We ran ΔSCF r2SCAN with transition dipole from the orbitals on OV⁰ in strained 3C-SiC with ε = (+0.5%, +0.5%, −2%) and found that its excited-state radiative lifetime is 32.6 ns.
When a 2H-BN layer (6 µm, 1e16 cm⁻³ doping) is calculated with DFT (PBEsol), the energy relative to the constituent binaries is 16.4 meV/atom.
When InPS₄ in C2/m, monoclinic is calculated with r2SCAN+rVV10, the theoretical density is 3.33 g/cm^3, the energy relative to competing phases is 13 meV/atom and the cohesive energy per atom is 3.56 eV per atom. As measured, InPS4 (tetragonal, I-4) has a density of 3.16 g/cm³.
When Tl impurity in Cu at 253 °C and −0.8 GPa is calculated with DFT (PBEsol) (remark: positive pressure is hydrostatic tension), the E_bind(sol–vac) is 0.413 eV and the relaxation volume V_rel of the solute atom is 11.5 Å3.
We ran PBEsol on Si: silicon with 1 B and 2 Sb added, and 2 Si removed, structure 5a8345 and found that its energy relative to the starting structure is -0.03 eV.
We ran PET-MAD, on structures that it relaxed and DFT didn't on the (011) surface plane of BeNiMg₂Si₂ in Pmn2₁, orthorhombic (remark: on the first side of (011), nearest to Ni) and found that its dissociative adsorption barrier of gas-phase H₂ (MLIP, on MLIP-relaxed structures) is 0.40 eV, its H₂ dissociation barrier from the adsorbed state, with energies and relaxed structures from a machine-learned interatomic potential is 0.48 eV, its energy of the H₂ dissociation transition state, optimised and evaluated with a machine-learned interatomic potential is 0.40 eV and its machine-learned force field (MLFF) energy of side-by-side H₂ dissociation products at MLFF-optimized geometries is -0.10 eV.
When ThS₂ in Fm3̄m, cubic is calculated with r2SCAN+rVV10, the calculated Eg is 2.87 eV.
We ran r2SCAN+rVV10 on the (0001) surface plane of PbGeO₃ in R3̄, rhombohedral (against: CdTe) and found that its ionisation energy I at the semilocal level is 4.96 eV and its EA (semi-local DFT) is 1.72 eV.
We ran PET-MAD, by classical dynamics on HgKF₃ in Pnma, orthorhombic (element: F, temperature: 800, vacancies: 0) (remark: an upper limit) and found that its log10 of the F tracer diffusivity (or its upper bound) at 800 K in the defect-free crystal from universal MLIP molecular dynamics is -6.13 cm²/s and its base-10 logarithm of the fluorine ionic conductivity (or its upper limit) in the pristine crystal at 800 K from molecular dynamics with a universal interatomic potential is -0.94 S/cm.
We ran r2SCAN meta-GGA on Ba₃RaO₄ in I4̄3m, cubic and found that its total magnetic moment per atom is 0.00 Bohr magnetons per atom.
When Pt₂LaBa in Pmmn, orthorhombic is calculated with r2SCAN meta-GGA, the energy relative to competing phases is 17 meV/atom and the D(EF) is 0.59 per eV per atom.
We ran r2SCAN meta-GGA on AlN and found that its theoretical density is 3.27 g/cm^3, its energy relative to competing phases is -1623 meV/atom and its cohesive energy per atom is 5.82 eV per atom. When it is measured, the density is 3.26 g/cm³ (2H) and the cohesive energy is 5.76 eV per atom (heats of formation).